Calculated properties

a mean-field microkinetic model on rev-vdW-DF2 (worse than guessing on published processes) gives thermal ALD of Pt on Pt(111) from Pt(acac)2, then Al(CH3)3 (doses: 10 Pa for 2 s then 100 Pa for 10 s, with 5 s purges, acac: acetylacetonate) (remark: this model missed its lab check; the model has no sink for the precursor's carbon, so any that stays limits growth; saturation is unsure, as dense layers rebuild the surface; the cycles deposit an excess of the co-reactant's metal, with solid C favoured; the co-reactant alone keeps depositing its own metal) a net Pt growth per cycle (300 °C) of 0.00 atoms/nm² and a net Pt growth per cycle (400 °C) of 0.00 atoms/nm².